Simulation summary

Q: What does optB88-vdW give for Nb3ZrN4 [#187] (keeping the Hf3ZrN4 lattice)?
A: The mean density of states in a window of roughly ±0.2 eV centred on E_F is 0.352 states/eV per atom.

Q: What does DFT-PBEsol give for A15 Ti3Pt?
A: The mean density of states in a window of roughly ±0.2 eV centred on E_F is 1.188 states/eV per atom.

Task: estimate the DFT-r2SCAN result for rock-salt hafnium carbide [#225].
Answer: mean density of states in a window of roughly ±0.2 eV centred on E_F 0.118 states/eV per atom

Q: What does DFT-r2SCAN give for vanadium phosphide [#194]?
A: The mean density of states in a window of roughly ±0.2 eV centred on E_F is 0.946 states/eV per atom.